Calculated properties

r2SCAN+rVV10 gives Ba7Bi4O (C2/m, no. 12) a single-crystal elastic constant C44 of 18.2 GPa, a single-crystal elastic constant C55 of 10.1 GPa, a single-crystal elastic constant C66 of 9.7 GPa, a single-crystal elastic constant C15 of 5.9 GPa, a single-crystal elastic constant C25 of 0.3 GPa and a single-crystal elastic constant C35 of 1.9 GPa. r2SCAN meta-GGA gives Mg8Rh2Ir (C2/m, no. 12) a single-crystal elastic constant C11 of 131 GPa, a single-crystal elastic constant C12 of 48.7 GPa, a single-crystal elastic constant C13 of 31.0 GPa, a single-crystal elastic constant C22 of 140 GPa, a single-crystal elastic constant C23 of 53.6 GPa and a single-crystal elastic constant C33 of 168 GPa. r2SCAN meta-GGA predicts that NaZn4P3 (R-3m, no. 166) has a single-crystal elastic constant C11 of 150 GPa, a single-crystal elastic constant C12 of 48.2 GPa, a single-crystal elastic constant C13 of 22.9 GPa, a single-crystal elastic constant C33 of 74.0 GPa, a single-crystal elastic constant C44 of 25.0 GPa and a single-crystal elastic constant C14 of 2.0 GPa. r2SCAN meta-GGA predicts that Nb5Ni4P4 (I4/m, no. 87) has a single-crystal elastic constant C16 of -0.9 GPa. r2SCAN meta-GGA gives TiMnAs (Pnma, no. 62) a single-crystal elastic constant C11 of 212 GPa, a single-crystal elastic constant C12 of 84.0 GPa, a single-crystal elastic constant C13 of 47.7 GPa, a single-crystal elastic constant C22 of 188 GPa, a single-crystal elastic constant C23 of 66.1 GPa and a single-crystal elastic constant C33 of 230 GPa. r2SCAN meta-GGA gives Ca2Ag2Al (Immm, no. 71) a single-crystal elastic constant C44 of 22.0 GPa, a single-crystal elastic constant C55 of 17.8 GPa and a single-crystal elastic constant C66 of 44.6 GPa. r2SCAN+U predicts that CrWF6 (R-3) has a single-crystal elastic constant C15 of -12.9 GPa. r2SCAN meta-GGA predicts that MgIrSn2 (Cmcm, no. 63) has a single-crystal elastic constant C44 of 45.0 GPa, a single-crystal elastic constant C55 of 79.6 GPa and a single-crystal elastic constant C66 of 36.0 GPa. r2SCAN meta-GGA gives CaNbIr2Al (I-4m2, no. 119) a single-crystal elastic constant C11 of 170 GPa, a single-crystal elastic constant C12 of 126 GPa, a single-crystal elastic constant C13 of 123 GPa, a single-crystal elastic constant C33 of 233 GPa, a single-crystal elastic constant C44 of 31.1 GPa and a single-crystal elastic constant C66 of 62.2 GPa. r2SCAN meta-GGA predicts that MnNi3Cu4 (C2/m, no. 12) has a single-crystal elastic constant C44 of 68.8 GPa, a single-crystal elastic constant C55 of 59.4 GPa, a single-crystal elastic constant C66 of 62.9 GPa, a single-crystal elastic constant C15 of 25.6 GPa, a single-crystal elastic constant C25 of -13.0 GPa and a single-crystal elastic constant C35 of -12.4 GPa. r2SCAN+rVV10 gives KPrTe4 (P4/nbm, no. 125) a single-crystal elastic constant C11 of 63.1 GPa, a single-crystal elastic constant C12 of 35.4 GPa, a single-crystal elastic constant C13 of 13.0 GPa, a single-crystal elastic constant C33 of 35.5 GPa, a single-crystal elastic constant C44 of 14.3 GPa and a single-crystal elastic constant C66 of 40.1 GPa. r2SCAN meta-GGA gives Sc6CS5 (C2/m) a single-crystal elastic constant C46 of 16.0 GPa. r2SCAN+U predicts that CdCoF6 (R-3, no. 148) has a single-crystal elastic constant C15 of 14.2 GPa. r2SCAN meta-GGA predicts that TbOsB4 (Pbam) has a single-crystal elastic constant C11 of 523 GPa, a single-crystal elastic constant C12 of 108 GPa, a single-crystal elastic constant C13 of 119 GPa, a single-crystal elastic constant C22 of 521 GPa, a single-crystal elastic constant C23 of 121 GPa and a single-crystal elastic constant C33 of 474 GPa. r2SCAN meta-GGA predicts that MgAuSb (F-43m) has a single-crystal elastic constant C11 of 103 GPa, a single-crystal elastic constant C12 of 67.6 GPa and a single-crystal elastic constant C44 of 39.0 GPa. r2SCAN+rVV10 predicts that TiOS (P2_1/m, no. 11) (remark: elastically unstable) has a single-crystal elastic constant C44 of -2.6 GPa, a single-crystal elastic constant C55 of 1.8 GPa, a single-crystal elastic constant C66 of 78.9 GPa, a single-crystal elastic constant C15 of 1.7 GPa, a single-crystal elastic constant C25 of -0.1 GPa and a single-crystal elastic constant C35 of -0.2 GPa. r2SCAN meta-GGA gives scheelite zirconium germanate a single-crystal elastic constant C11 of 421 GPa, a single-crystal elastic constant C12 of 179 GPa, a single-crystal elastic constant C13 of 140 GPa, a single-crystal elastic constant C33 of 320 GPa, a single-crystal elastic constant C44 of 79.4 GPa and a single-crystal elastic constant C66 of 108 GPa. r2SCAN meta-GGA gives ScNiSn (P-62m, no. 189) a single-crystal elastic constant C11 of 204 GPa, a single-crystal elastic constant C12 of 69.9 GPa, a single-crystal elastic constant C13 of 87.4 GPa, a single-crystal elastic constant C33 of 147 GPa and a single-crystal elastic constant C44 of 84.1 GPa. r2SCAN+rVV10 gives AuAsTe (P-1, no. 2) a single-crystal elastic constant C24 of -13.6 GPa, a single-crystal elastic constant C25 of -3.6 GPa, a single-crystal elastic constant C26 of 3.0 GPa, a single-crystal elastic constant C34 of -3.1 GPa, a single-crystal elastic constant C35 of -11.7 GPa and a single-crystal elastic constant C36 of 1.4 GPa. r2SCAN meta-GGA gives SrPt2AlSi (P4/nmm) a single-crystal elastic constant C11 of 158 GPa, a single-crystal elastic constant C12 of 79.6 GPa, a single-crystal elastic constant C13 of 105 GPa, a single-crystal elastic constant C33 of 156 GPa, a single-crystal elastic constant C44 of 57.1 GPa and a single-crystal elastic constant C66 of 17.4 GPa. r2SCAN meta-GGA predicts that Ta5Au (Cmmm, no. 65) has a single-crystal elastic constant C11 of 277 GPa, a single-crystal elastic constant C12 of 135 GPa, a single-crystal elastic constant C13 of 185 GPa, a single-crystal elastic constant C22 of 328 GPa, a single-crystal elastic constant C23 of 177 GPa and a single-crystal elastic constant C33 of 272 GPa. r2SCAN meta-GGA gives ScHfCu2Sn2 (P3m1) a single-crystal elastic constant C11 of 202 GPa, a single-crystal elastic constant C12 of 79.3 GPa, a single-crystal elastic constant C13 of 59.5 GPa, a single-crystal elastic constant C33 of 143 GPa, a single-crystal elastic constant C44 of 74.3 GPa and a single-crystal elastic constant C14 of -0.3 GPa. r2SCAN meta-GGA gives eta2-CuAl (C2/m, no. 12) a single-crystal elastic constant C11 of 215 GPa, a single-crystal elastic constant C12 of 66.7 GPa, a single-crystal elastic constant C13 of 79.7 GPa, a single-crystal elastic constant C22 of 254 GPa, a single-crystal elastic constant C23 of 77.0 GPa and a single-crystal elastic constant C33 of 235 GPa. r2SCAN meta-GGA predicts that Ni2Rh (Cmcm) has a single-crystal elastic constant C11 of 313 GPa, a single-crystal elastic constant C12 of 177 GPa, a single-crystal elastic constant C13 of 185 GPa, a single-crystal elastic constant C22 of 325 GPa, a single-crystal elastic constant C23 of 185 GPa and a single-crystal elastic constant C33 of 317 GPa. r2SCAN meta-GGA gives Fe2NiAl3 (Pmmm) a single-crystal elastic constant C11 of 282 GPa, a single-crystal elastic constant C12 of 75.8 GPa, a single-crystal elastic constant C13 of 97.6 GPa, a single-crystal elastic constant C22 of 206 GPa, a single-crystal elastic constant C23 of 123 GPa and a single-crystal elastic constant C33 of 145 GPa. r2SCAN+U predicts that Mn3GeO6 (R3, no. 146) has a single-crystal elastic constant C11 of 326 GPa, a single-crystal elastic constant C12 of 147 GPa, a single-crystal elastic constant C13 of 112 GPa, a single-crystal elastic constant C33 of 257 GPa, a single-crystal elastic constant C44 of 54.2 GPa and a single-crystal elastic constant C14 of 11.7 GPa. r2SCAN+rVV10 gives C3H6N8Na2O4 (P-1) a single-crystal elastic constant C24 of 5.6 GPa, a single-crystal elastic constant C25 of -9.8 GPa, a single-crystal elastic constant C26 of -0.7 GPa, a single-crystal elastic constant C34 of 3.4 GPa, a single-crystal elastic constant C35 of -14.3 GPa and a single-crystal elastic constant C36 of -0.8 GPa. r2SCAN meta-GGA gives Ti2CuZn3 (Pmm2) a single-crystal elastic constant C44 of 89.2 GPa, a single-crystal elastic constant C55 of 57.3 GPa and a single-crystal elastic constant C66 of 60.1 GPa. r2SCAN+rVV10 predicts that PbMo2O5(SeO3)2 (P-1, no. 2) has a single-crystal elastic constant C24 of -24.2 GPa, a single-crystal elastic constant C25 of -0.2 GPa, a single-crystal elastic constant C26 of 16.3 GPa, a single-crystal elastic constant C34 of -7.9 GPa, a single-crystal elastic constant C35 of 14.2 GPa and a single-crystal elastic constant C36 of 10.9 GPa. r2SCAN meta-GGA predicts that Ni5RhZn6 (Cmmm, no. 65) has a single-crystal elastic constant C11 of 291 GPa, a single-crystal elastic constant C12 of 64.9 GPa, a single-crystal elastic constant C13 of 172 GPa, a single-crystal elastic constant C22 of 292 GPa, a single-crystal elastic constant C23 of 170 GPa and a single-crystal elastic constant C33 of 174 GPa. r2SCAN meta-GGA predicts that Zr6Ru7Al16 (Fm-3m, no. 225) has a single-crystal elastic constant C11 of 223 GPa, a single-crystal elastic constant C12 of 125 GPa and a single-crystal elastic constant C44 of 104 GPa. r2SCAN+rVV10 predicts that C6H4Cl2MnN2 (P2_1/c, no. 14) has a single-crystal elastic constant C11 of 30.4 GPa, a single-crystal elastic constant C12 of 3.2 GPa, a single-crystal elastic constant C13 of 5.6 GPa, a single-crystal elastic constant C22 of 15.0 GPa, a single-crystal elastic constant C23 of 5.2 GPa and a single-crystal elastic constant C33 of 22.0 GPa.